DFT results

AlIrF6 [R-3]
functional: DFT (r2SCAN)
VB1–VB2 splitting: 0.00 eV

CoAs2 [Pbca]
functional: DFT (r2SCAN)
VB1–VB2 splitting: 0.10 eV

Rb2SeI4 [I4/mmm]
functional: r²SCAN+rVV10
VB1–VB2 splitting: 0.36 eV

Cs2ZnTiS4 [Fddd]
functional: r²SCAN+rVV10
VB1–VB2 splitting: 0.00 eV